{"compound": "isolated neutral Al–W atom pair", "system": "lowest-energy state found, with respect to the isolated atoms", "method": "scalar-relativistic Hartree-Fock", "remark": "not checked against measurements; lacks spin-orbit coupling, which matters here", "interatomic potential at 0.9 Å [eV]": 183.8, "interatomic potential at 1 Å [eV]": 120.4, "interatomic potential at 1.1 Å [eV]": 78.36, "interatomic potential at 1.2 Å [eV]": 51.50, "interatomic potential at 1.3 Å [eV]": 34.57, "interatomic potential at 1.4 Å [eV]": 23.84}
{"compound": "the aqueous reaction H2O2 + Ge(SiH3)4 → H2O + Ge(SiH3)3(OSiH3)", "system": "undissociated molecules at 1 mol/L in pure water, no explicit solvent", "method": "PBE0-D3(BJ)/SMD//B3LYP-D4", "remark": "checked against only a few measurements", "reaction Gibbs energy Δ_rG at 25 °C [kJ/mol]": -378.0}
{"compound": "alpha-quartz SiO2", "space_group": "P3221", "system": "Ga on Si's site next to N on O's site, charge +1, spin 1/2, about C1 symmetry, nucleus: O with 2 Si at 1.59 to 1.63 Å, 2.72 Å from the atom with the most spin", "method": "HSE", "PAW-sphere p spin population of the atom [electrons]": 0.018}
{"compound": "cobalt disilicide", "space_group": "Fm-3m, cubic", "system": "Li diffusion via vacancies, substitutional on the Si site, paired with V_Si", "method": "r²SCAN", "remark": "not checked against measurements", "binding energy of the solute–vacancy pair (positive values mean binding) [eV]": 0.13}
{"compound": "gaseous CuF", "system": "name: copper monofluoride", "method": "r2SCAN-D4//ωB97X-D3(BJ)", "remark": "not checked against measurements; the double hybrid and the other functionals disagree", "adiabatic ionization energy [eV]": 10.28}
{"compound": "Ta((CH3)3CN)(N(CH3)2)3 + CH3OH → Ta((CH3)3CNH)(N(CH3)2)3(CH3O) (addition, gas phase)", "method": "PBE0-D3(BJ)//ωB97X-D3(BJ)", "remark": "not checked against measurements", "ΔH_rxn at 298 K [kJ/mol]": -101.3}
{"compound": "indium gallium oxide (amorphous, 3 In per 1 Ga)", "system": "O atom (bonded to 4 In at 2.08 to 2.35 Å), undefected host, quenched structure no. 3", "method": "HSE06 on r2SCAN geometries", "remark": "such values missed their lab check; a learned potential made the glass", "¹⁷O C_Q [MHz]": 4.31}
{"compound": "Ga-doped m-Hf0.5Zr0.5O2 (P21/c), 6.25 cat% Ga, with 1.56% compensating O vacancies", "system": "-1% biaxial strain relative to the polar phase's (001) plane, lowest-energy orientation for this phase, one Hf15Zr15Ga2O63 SQS cell", "method": "HSE06 on r2SCAN+rVV10 geometries", "remark": "not checked against measurements", "energy above the polar Pca2_1 film [meV per formula unit]": -47.3}
{"compound": "initially bare TiN(100), then modified (N replaced by 3 F: 2.8 per nm²)", "system": "recoil ejection of F from the surface, fluorine at the very top of the slab, attached through 2 F–Ti bonds, recoiling perpendicularly outward, 0 K, 0.71 nm² cell", "method": "r2SCAN+rVV10 on r2SCAN geometries", "remark": "not checked against measurements", "unrelaxed binding energy of F (cost of removal as a neutral atom, all atoms fixed) [eV]": 6.82}
{"compound": "Pca2₁ HfO2 with 3.12% Ca on cation sites, compensated by vacancies on 1.56% of O sites", "system": "(001) film with ε_xx = ε_yy = -2% in the film plane, one Hf31CaO63 SQS supercell, all polar units switched together via the tetragonal phase", "method": "r²SCAN", "remark": "the same calculation in r2SCAN+rVV10 missed its lab check; real films switch at far lower fields", "forward intrinsic coercive field (maximum-slope estimate from the switching path) [MV/cm]": 15.2, "theoretical intrinsic coercivity from the steepest slope of the polarization-reversal path, backward [MV/cm]": 12.8}
{"compound": "substitutional Cl on the O site in amorphous In-Ga-O (In:Ga = 1:2)", "method": "r²SCAN", "remark": "a learned potential made the glass; not checked against measurements; some of its traps are shallow in r2SCAN, and may ionise in a larger cell", "SD of the (+1/-1) CTL over sites [eV]": 0.23}
{"compound": "S_Ni substitutional defect at the Σ5 (310)[001] symmetric tilt GB in NiSi2 (fluorite)", "system": "solute swapped for a Ni atom 2.0 Å from the plane of the boundary, one per 0.92 nm² of boundary area", "method": "r²SCAN", "remark": "not checked against measurements; the solute relaxes over 1 Å off that site", "solute binding energy relative to a substitutional site in bulk NiSi2, negative if bound [eV]": -0.68}
{"compound": "bare W(110)", "system": "O atom (bonded to C, and to 2 W of the surface; one of 2 alike) of intact adsorbed Mo(CO)6, coverage 0.88 per nm²", "method": "r2SCAN ΔSCF on r2SCAN+rVV10 geometries", "remark": "not checked against measurements; at best metastable, as a reacted form is lower", "O 1s XPS chemical shift (work function of the adsorbate-free surface added) from O bound to C in gas-phase molybdenum hexacarbonyl [eV]": -3.51, "initial-state part of the O 1s shift (relative to O bonded to C in gaseous hexacarbonylmolybdenum, after adding the adsorbate-free surface's work function) [eV]": -0.53, "final-state (screening) part of the O 1s shift (relative to O bonded to C in gaseous hexacarbonylmolybdenum, after adding the adsorbate-free surface's work function) [eV]": -2.98}
{"compound": "O vacancy with added F near the amorphous HfO2/amorphous InGaZnO4 interface", "system": "2.4 Å deep in a-InGaZnO4, measured from interface 1", "method": "HSE", "remark": "one site in one model; shallow levels aren't counted; includes a wider rearrangement of the stack", "thermodynamically stable charge state for all Fermi levels in the gap of amorphous InGaZnO4 [e]": 1}
{"compound": "bare RuAl(110)", "system": "etch step XeF2(g) → F (on 2 Al) + XeF (on 1 Ru) (XeF2 breaking its Xe-F bond), 1.00 nm² cell", "method": "r2SCAN+rVV10", "remark": "r2SCAN+rVV10's magnetism here may be an artefact", "zero-point vibrational energy correction to the reaction energy, separated reactants to product [eV]": -0.02}
{"compound": "c-elemental silicon", "system": "vanadium at an interstitial site, charge +1, spin 2, about D2d symmetry, nucleus: Si with 4 Si at 2.33 to 2.41 Å and 1 V at 2.48 Å, 2.48 Å from the atom with the most spin, mean of 4 alike", "method": "HSE", "remark": "the ground state is unsure", "N↑ − N↓ in the atom's Voronoi cell [electrons]": 0.087, "integrated s spin density inside the atomic PAW sphere [electrons]": -0.005, "PAW-sphere p spin population of the atom [electrons]": 0.006, "d-projected spin magnetization within the atom's PAW sphere [electrons]": 0.013}
{"compound": "gas-phase reaction [ZnClI]2 → 2 ZnClI", "method": "a collision-limit estimate on PBE0-D3(BJ)", "remark": "not checked against measurements", "upper bound on log10(k∞/s⁻¹) at 200 °C": 7.2, "upper bound on log10(k∞/s⁻¹) at 300 °C": 8.9, "upper bound on log10(k∞/s⁻¹) at 400 °C": 10.2}
{"compound": "the reaction Mo(NH)F4* → Mo(HF)NF3* on Mo/N-terminated β-Mo2N(001)", "method": "optB88-vdW//rev-vdW-DF2", "remark": "the same calculation in rev-vdW-DF2 missed its lab check", "activation energy (E_a) relative to the adsorbed reactant state [eV]": 1.22}
{"compound": "zinc-blende GaSb", "space_group": "F-43m", "system": "C on Sb's site, charge -1, no free-carrier scattering", "method": "PBEsol (partly with r2SCAN force constants) + T-matrix and Boltzmann transport", "remark": "the same calculation in r2SCAN missed its lab check on dopants that give free carriers; the defect's scattering is probably a little low; the host's gap nearly or wholly closes in this functional", "phonon thermal conductivity at room temperature and a defect density of 1 × 10¹⁷ cm⁻³ [W/mK]": 29.9, "phonon thermal conductivity at room temperature and a defect density of 1 × 10¹⁸ cm⁻³ [W/mK]": 29.7, "phonon thermal conductivity at room temperature and a defect density of 1 × 10¹⁹ cm⁻³ [W/mK]": 27.5, "k_ph (300 K, defect conc. 1e20 cm⁻³) [W/mK]": 18.2, "k_L (300 K, defect conc. 1e21 cm⁻³) [W/mK]": 7.75}
{"compound": "La adatom on LaSi2(101) (ThSi2-type, Si-terminated)", "system": "ideal truncation of the bulk crystal", "method": "r²SCAN", "remark": "this method missed its lab check on pure metals' adatoms; its lowest form is Si vacancy plus Si adatom plus La adatom; a lower path may exist; a lower form of the defect may exist; another, rearranged cut of this plane is lower; this ideal face wouldn't be stable in equilibrium", "migration barrier along [010] [eV]": 1.89, "migration energy barrier E_m along [010] with respect to the path's lowest metastable configuration [eV]": 1.05, "E_TS − E(unreconstructed defect) for migration along [010] [eV]": 0.99, "migration energy E_m for motion across [010] [eV]": 2.51, "E_TS − E(lowest metastable state) on the migration path across [010] [eV]": 1.58, "energy of the saddle point for diffusion perpendicular to [010] with respect to the unreconstructed defect [eV]": 1.60}
{"compound": "anatase-type TiO2 with Ti-site co-doping by 2 Ga and 2 Sb per 8 formula units", "system": "stress-free P2 structure, lowest-energy arrangement identified", "method": "r2SCAN+rVV10", "remark": "not checked against measurements", "Δr_max(O) from the ideal site [Å]": 0.05}
{"compound": "isolated neutral Fe–Sb atom pair", "system": "lowest-energy state found, with respect to the isolated atoms", "method": "scalar-relativistic ωB97M-V", "remark": "not checked against measurements", "interatomic potential at 1.3 Å [eV]": 43.82, "interatomic potential at 1.4 Å [eV]": 28.55, "interatomic potential at 1.5 Å [eV]": 18.25, "interatomic potential at 1.6 Å [eV]": 11.30, "interatomic potential at 1.8 Å [eV]": 3.754, "interatomic potential at 2 Å [eV]": 0.508}
{"compound": "H on O's site in a stack of monoclinic HfO2(010) between TiN(001) electrodes with 7.5 more O per nm²", "system": "2.0 Å from the electrode's outer plane at interface 1, at a site bonded to 1 Hf + 1 Ti, 9.4×10¹³ per cm²", "method": "r²SCAN", "remark": "one site in one model; the defect moves or rebonds away from this site", "number of electrons donated to the metal gate by the defect, Bader partitioning": 1.56, "H–O bond length, the shortest bond of the H atom [Å]": 1.01, "Bader charge of the H atom [e]": 0.64}
{"compound": "F_O defect in an MIM stack of orthorhombic Hf0.5Zr0.5O2 between W(001) electrodes", "system": "o-Hf0.5Zr0.5O2, interface 2, distance to outer electrode plane 9.0 Å, first shell 1 Hf + 2 Zr, 7.5×10¹³/cm²", "method": "HSE", "remark": "one site in one model; not checked against measurements", "defect formation energy for electrons exchanged with the electrode Fermi level, with respect to F2 and O2 molecules [eV]": 0.25}
{"compound": "hydroxyl-terminated beta-Ga2O3 (010) surface carrying 5.8 OH/nm² at terminal sites and 5.8 OH/nm² at bridging sites", "system": "surface Ga atom (bonded to 6 O; 3.2 Å below the surface's top heavy atom; one of 4 alike)", "method": "PBEsol ΔSCF on r2SCAN+rVV10 geometries", "remark": "its lab check passed, but had no case like this", "Ga 2p3/2 chemical shift referenced to the substrate's own Ga 2p3/2 line [eV]": 0.01}
{"compound": "surface reaction between Al(CH3)2* and MoO2Cl2* giving Al(CH3)2Cl* and MoO2Cl* on molybdenum (111)", "method": "harmonic transition-state theory on rev-vdW-DF2", "remark": "this method missed its lab check on barriers; a lower minimum lies just before the saddle", "log10 of the forward rate constant in site⁻¹ s⁻¹ at 200 °C and unit coverages": 12.6, "log10 of the forward rate constant in site⁻¹ s⁻¹ at 300 °C and unit coverages": 12.5, "log10 of the forward rate constant in site⁻¹ s⁻¹ at 400 °C and unit coverages": 12.5}
{"compound": "the gas-phase dissociative ionization e⁻ + Hdmamp → CH3C(CH2)(CH3)OH⁺ (rearranged) + NMe2 + 2 e⁻", "system": "parent molecule: 1-dimethylamino-2-methyl-2-propanol", "method": "ωB97M-V//ωB97X-D3(BJ)", "thermochemical threshold at 0 K [eV]": 9.12}
{"compound": "amorphous In-Ga-Zn-O (In:Ga:Zn = 1:2:1)", "system": "O atom (bonded to 2 In and 2 Ga; to 1 In and 2 Ga without the defect; 2.58 Å from the defect) at interstitial H (charge -1; as H on metal; nearest metals Ga at 1.6 Å, Ga at 2.4 Å, Ga at 2.7 Å, Ga at 2.8 Å and Zn at 3.4 Å)", "method": "r²SCAN", "remark": "not checked against measurements; a learned potential made the glass; usually not the lowest form at this charge; without the cell's charged background, about 0.2 eV higher per unit of positive charge; with the core hole its sign may differ", "initial-state O 1s core-level binding energy shift relative to the O average in the defect-free film [eV]": 0.02, "ΔE_B(O 1s, initial state) with respect to the same site in the defect-free cell [eV]": -0.41}
{"compound": "anatase TiO2", "system": "(101) film at 0% biaxial strain, space group I41/amd, the ideal anatase cell's axes, single domain at 0 K and fixed strain", "method": "GGA-PBEsol", "remark": "the same calculation in r2SCAN+rVV10 missed its lab check", "out-of-plane dielectric constant between fields of ±1 MV/cm": 58.3, "through-thickness polarization induced by a 1 MV/cm field [μC cm⁻²]": 5.07, "capacitive energy density at 1 MV/cm (E ⊥ film plane) [J/cm³]": 2.54}
{"compound": "bixbyite In2O3", "space_group": "Ia-3", "system": "interstitial Ar, in the lowest form on its migration path", "method": "GGA-PBEsol", "remark": "not checked against measurements", "lowest principal value of the force dipole tensor at defect charge q = 0 (positive when it dilates the crystal) [eV]": 10.4, "intermediate eigenvalue of the elastic dipole tensor in charge state 0 (positive for lattice expansion) [eV]": 26.0, "largest eigenvalue of the defect force-dipole tensor at charge 0 (positive when the defect expands the lattice) [eV]": 26.0}
{"compound": "gas-phase dissociative ionization e⁻ + Si(NMe2)2(OMe) → Si(NMe2)2 + OCH3⁺ (rearranged) + 2 e⁻", "method": "PBE0-D3(BJ)//ωB97X-D3(BJ)", "remark": "not checked against measurements", "thermochemical threshold at 0 K [eV]": 10.22}
{"compound": "tantalum disilicide", "space_group": "P6222, hexagonal", "system": "Ru hopping between interstitial positions", "method": "r²SCAN", "transition-state ruthenium magnetic moment [μB]": 0.0, "saddle-point relaxation volume [Å³]": 19.8, "shortest Ru-Si interatomic distance at the saddle point [Å]": 2.19, "shortest Ru-Ta interatomic distance at the saddle point [Å]": 2.55}